compound	space group	case	method	calculated lowest direct band-gap energy E_dir [eV]
orthorhombic BeZn2SSe2	Imm2	(100) slab, d_slab = 7.6 Å	sX-LDA	3.172